Computed values

CsPt2Ge2(001) (space group Imma) by r²SCAN => surface energy 0.34 J m-2
Ni3Ge2 (space group Pnma) by r²SCAN => bulk modulus 173 GPa
La3Sc2Hf5N10(100) (space group C2/m) by r²SCAN => surface energy 0.99 J m-2
La2Sc2O5 (space group Imma) by r²SCAN => volume per atom 14.6 Å^3/atom
Cr3Nb5Se20 (space group Pm) by r2SCAN+rVV10 => ρ 5.93 g/cm^3, decomposition energy ΔE_d (compound minus competing phases) 11 meV per atom, cohesive energy per atom 4.33 eV per atom, DOS at E_F 0.20 per eV per atom
Y3Zr2PbSn2(001) (space group Cmcm) by r²SCAN (remark: on (001), C next to Zr, H to Y and Zr) => DFT-r2SCAN energy of side-by-side CH4 dissociation products -0.79 eV
SrLaPSe (space group P4/mmm) by r²SCAN => magnetic moment per atom 0.00 μB/atom
Na2Ti4Nb4VN11 (space group R-3m) by LDA => ρ 6.16 g/cm^3, decomposition energy ΔE_d (compound minus competing phases) 26 meV per atom, DOS at E_F 0.19 per eV per atom
Ta3CdP2S2 (space group P-62m) by r²SCAN => degree of flatness of the equilibrium particle shape 5.24, percentage of total facet area from the dominant form in the equilibrium morphology 70 %, weighted surface energy of the Wulff shape 0.62 J m-2, formation energy at a particle size of 5 nm -0.844 eV per atom
CoInGaO4(001) (space group P2/m) by r²SCAN => surface energy 0.61 J m-2
MnAs (space group P63/mmc) by r²SCAN => largest local moment 4.06 Bohr magnetons, μ_0M_s 1.29 T, spin polarization ratio at the Fermi energy (absolute value) 50 %, magnetic energy difference ΔE = E_other − E_FM (lowest-energy other order) 42 meV per magnetic atom; vs observed: MnAs (NiAs type, P63/mmc): ordered moment = 2.7 μB (powder, for Mn, 293 K, magnetic form factor extrapolated to zero scattering vector, neutron diffraction); MnAs (hexagonal, P63/mmc): saturation magnetisation = 0.842 T
ordered Ge0.125Si0.875 (space group R-3m) by r²SCAN => formation energy per atom 0.00 eV per atom